Compound & Case & Theory & Remark & Result \\
\hline
AlGaAs$_2$(100) [zincblende (110)]/ZnSiAs$_2$(110) interface & - & r2SCAN+rVV10 & - & work of separation 1.86 J m-2; d$_{min}$ across the interface 2.38 Å; interface dipole potential step -0.15 eV \\
1L WS$_2$–SiTiO$_4$ interface & - & r2SCAN with hybrid band edges & a learned potential made the glass; this method failed its lab check & electron barrier height 0.692 eV; hole barrier height 3.798 eV \\
β-Ga$_2$O$_3$(100)/CuSe$_2$ interface & - & r2SCAN with HSE06 band edges & this method failed its lab check & E$_c$ − E$_F$ at the interface 1.24 eV; E$_F$ − E$_v$ at the interface 2.95 eV \\
1L MoSe$_2$/TaS$_2$ interface & - & r2SCAN+rVV10 with HSE06 band edges & this method failed a lab check: a barrier's change between two contacts, against spectra & E$_c$ − E$_F$ at the interface 1.761 eV; E$_F$ − E$_v$ at the interface 0.044 eV \\
Sc2Pt on H-terminated diamond(001) & - & r2SCAN with HSE06 band edges & this method failed its lab check & E$_c$ − E$_F$ at the interface 3.95 eV; E$_F$ − E$_v$ at the interface 1.35 eV \\
cubic C(111)/Mo(111) interface & - & r2SCAN+rVV10 & this method missed its lab check & film's through-thickness static dielectric constant κ 5.91 \\
NiSi on AlGaAs2(110) & - & r2SCAN with HSE06 band edges & this method failed a lab check: a barrier's change between two contacts on one III–V crystal; this method failed a lab check: a barrier's change between two nitrides or other such compounds on Si or Ge & E$_c$ − E$_F$ at the interface 0.87 eV; E$_F$ − E$_v$ at the interface 0.87 eV \\
CdS(000-1)/WIr$_3$ interface & - & DFT (r2SCAN) & - & specific interfacial energy 1.40 J m-2 \\
P4/mmm TiAl(101) on P-1 In4Sn3O12(001) & - & r2SCAN+rVV10 with HSE06 band edges & this method failed a lab check: a barrier's change between two metals on one substrate & E$_c$ − E$_F$ at the interface -0.59 eV; E$_F$ − E$_v$ at the interface 3.37 eV \\
In on InAlP2(110) & - & r2SCAN with HSE06 band edges & this method failed a lab check: a barrier's change between two contacts on one III–V crystal; this method failed a lab check: a barrier's change between two nitrides or other such compounds on Si or Ge & E$_c$ − E$_F$ at the interface 1.25 eV; E$_F$ − E$_v$ at the interface 0.98 eV \\
InGaSb (In fraction 0.9375)/InAlSb (In fraction 0.625) heterojunction (substrate: In$_{0.875}$Ga$_{0.125}$Sb(001)) & - & HSE06 with spin–orbit coupling & - & CBO (In$_{0.625}$Al$_{0.375}$Sb − In$_{0.9375}$Ga$_{0.0625}$Sb) 0.419 eV; VBO (In$_{0.9375}$Ga$_{0.0625}$Sb − In$_{0.625}$Al$_{0.375}$Sb) 0.128 eV; theoretical bandgap of In$_{0.9375}$Ga$_{0.0625}$Sb 0.070 eV; theoretical bandgap of In$_{0.625}$Al$_{0.375}$Sb 0.617 eV \\
ZrPtGe(001) contact to CdO(100) & - & r2SCAN+rVV10 with HSE06 band edges & this method failed a lab check: a barrier's change between two metals on one substrate & E$_c$ − E$_F$ at the interface -1.27 eV; E$_F$ − E$_v$ at the interface 2.15 eV \\
BaSO$_4$(001) (baryte structure)–Sb(0001) interface & - & r2SCAN+rVV10 with HSE06 band edges & - & E$_c$ − E$_F$ at the interface 4.61 eV \\
InAs(100)/cubic CdS(100), fit 2 & - & r2SCAN+rVV10 with HSE06 band edges & this method missed its lab check & CBO (InAs − CdS) -0.72 eV \\
1T'-MoTe$_2$(001)/Ta$_4$AlC$_3$(0001) interface & - & r2SCAN+rVV10 & - & work of separation 1.75 J m-2; minimum atom–atom distance between film and substrate 2.71 Å; contact potential -0.17 eV \\
Ge/Hg0.4375Zn0.5625S on GaAs(110) & - & HSE06 with spin–orbit coupling & this method failed a lab check: barrier for electrons & CBO (Hg$_{0.4375}$Zn$_{0.5625}$S − Ge) -0.538 eV \\
crystalline Pt$_3$Sc deposited on HfO$_2$, with 7 interfacial O atoms per nm² & - & r2SCAN with HSE06 band edges & a learned potential made the glass; doubtful & E$_F$ − E$_v$ at the interface 2.437 eV \\
Ru(0001) on MoN(10−10) (δ-MoN structure) & - & r2SCAN+rVV10 & - & work of separation 3.66 J m-2; min(W$_{sep}$, 2γ_metal) 3.66 J m-2; contact angle 83 °; metal–substrate distance 1.68 Å \\
CuPd(110) on Si3N4(0001) (β-silicon nitride structure) & - & r2SCAN+rVV10 with HSE06 band edges & - & E$_c$ − E$_F$ at the interface 4.07 eV \\
P in place of N at the interface of Pt(001) on GaN(0001) & 1.42×10¹⁴ per cm² & DFT (r2SCAN) & a lone dopant may differ; an idealized interface; this method failed its lab check on Si and Ge & substitutional impurity energy on the nitrogen site in the bulk region of GaN, referenced to the principal interface site 1.76 eV; ΔE (replacing N in GaN atomic layer 6, with respect to the main interface site) 1.74 eV; energy with respect to the main interfacial site when substituting for nitrogen in the fourth atomic layer of GaN 1.67 eV; E$_{rel}$ (N site, GaN atomic layer 2, main interface site = 0) 0.20 eV; relative energy of the impurity substituting for N at the interface, referenced to the main interface site 0.00 eV \\
LuRh$_2$(110) contact to AlSb(110) & - & r2SCAN+rVV10 with HSE06 band edges & this method failed a lab check: a barrier's change between two metals on one substrate & E$_c$ − E$_F$ at the interface 0.97 eV; E$_F$ − E$_v$ at the interface 0.59 eV \\
PdSi on Si(110), with segregated Zn & - & r2SCAN with HSE06 band edges & this method failed its lab check & E$_c$ − E$_F$ at the interface 0.60 eV; E$_F$ − E$_v$ at the interface 0.52 eV \\
bilayer ZrTiS$_4$ & - & r2SCAN+rVV10 & - & normal traction–separation stiffness 65.8 GPa/nm; shear stiffness K$_s$ 18.7 GPa/nm; interlayer gap d$_{gap}$ (nucleus to nucleus) 2.919 Å \\
diamond(111)/Os interface & - & DFT (r2SCAN) & - & specific interfacial energy 3.94 J m-2 \\